Computed values

the gas-phase dissociative electron attachment e⁻ + Fe(O2CH) → Fe + O2CH⁻ / B2GP-PLYP-D3(BJ)//ωB97X-D3(BJ) (remark: not checked against measurements; a ground state's spin is unsure) / thermodynamic threshold energy at 0 K: 0.21 eV
monoclinic HfO₂ (P2₁/c, no. 14), (N_O–N_O) defect complex, charge +2, spin 1, on the O site with 3 Hf at a mean 2.08 Å and the O site with 3 Hf at a mean 2.08 Å, about C1 symmetry, nucleus: N with 1 N at 1.27 Å and 2 Hf at 2.22 to 2.26 Å, part of the defect and with the most spin / r²SCAN on HSE06 geometries (remark: in a test radical the isotropic part was over 25% off the all-electron value) / ¹⁴N isotropic hyperfine coupling constant: 24.0 MHz / ¹⁴N anisotropic hyperfine constant b (A∥ = a + 2b): -11.5 MHz
free-standing ZrO₂ slab (parent phase: polar orthorhombic Pca21, orientation: (111), cation layers: 10), polar c axis, 46 Å² surface cell with 4 H₂O adsorbed per face and 1 H⁺ moved from the P+ face to the P− face / r²SCAN on r²SCAN+rVV10 geometries (remark: not checked against measurements; some molecules are loosely bound and turn easily; sensitive to the arrangement of H) / vacuum level on the side the polarization points toward minus that on the opposite side: 1.04 eV
zinc-blende GaAs (F4̄3m, no. 216), point defect Ga_As, charge +1, spin 3/2, about Td symmetry, nucleus: Ga with 3 As at 2.44 Å and 1 Ga at 2.56 Å, 2.56 Å from the atom with the most spin, mean of 4 alike / HSE (remark: the ground state is unsure; the isotropic part lacks core polarization) / isotropic hyperfine parameter a(⁶⁹Ga): 56.6 MHz / b(⁶⁹Ga) (axial hf term, A∥ = a + 2b): 21.5 MHz
asymmetric 40.5° grain boundary (5 -14 3)/(-5 -13 6) (Σ23) in fcc Al / r²SCAN + Landauer transport (remark: this method missed its lab check) / areal resistance: 0.406 fΩ m² / mean reflection coefficient for electrons arriving from the (5 1̄4 3) grain: 37.2 % / mean reflection coefficient for electrons arriving from the (5̄ 1̄3 6) grain: 36.3 % / G/A (Landauer): 0.9058 ×10¹⁵ S/m²
InGaZnO₄ quenched into the amorphous state at 270 K ps⁻¹, Ga atom (bonded to 4 O; to 5 O without the defect; 3.12 Å from the defect) at an O vacancy (charge +2; the missing O was bonded to 1 In, 1 Ga and 1 Zn; nearest metals Zn at 2.1 Å, In at 2.5 Å, Ga at 3.0 Å, Ga at 3.1 Å and Ga at 3.5 Å) / HSE06 on r²SCAN geometries (remark: such values missed their lab check; a learned potential made the glass; the sign means little, as η is near 1) / ⁷¹Ga quadrupolar coupling constant C_Q: -20.4 MHz
Si(100)-(2×1), with one H on each dimer atom, etch step (*Si)2SiF2 + HF(g) + HF(g) → (*Si)SiF3 + *SiH + HF(g) (HF breaking the Si-Si back bond, with a second HF as the proton's relay; once the site has reacted with 1 HF), 1.18 nm² cell / r²SCAN+rVV10 / zero-point correction to the co-adsorption energy of both molecules before reaction: 0.14 eV
boron-doped wurtzite Al₀.₇₅Sc₀.₂₅N (4.17% of cation sites), stress-free, Al₃₄Sc₁₂B₂N₄₈ SQS supercell, one configuration / r²SCAN+rVV10 / volume per cation site: 22.00 Å3 / c/a ratio: 1.550 / internal parameter u averaged over the cell: 0.3916